| crystal | case | functional | remark | result |
|---|---|---|---|---|
| AlH3(N(CH3)3) adsorbed on Al-terminated θ-CuAl2(001) precovered with 2.2 acac per nm² | 1.83 nm² cell, acac: acetylacetonate | rev-vdW-DF2 | the surface itself rearranges; the layer rearranges into a higher form than its reference, and a lower one may exist; the layer has a lower arrangement that the search missed | shortest bond from adsorbate Al to surface Cu 2.58 Å; shortest bond from adsorbate Al to surface Al 2.71 Å; shortest bond from adsorbate H to surface Al 1.74 Å; Al-N bond length within the adsorbate 2.12 Å; C-N bond length within the adsorbate 1.48 Å; longest Al-H bond length within the adsorbate 1.80 Å |
| AlCl₃ adsorbed on the bare (110) facet of Cu | 0.93 intact molecules per nm² | rev-vdW-DF2 | - | shortest bond from adsorbate Al to surface Cu 2.54 Å |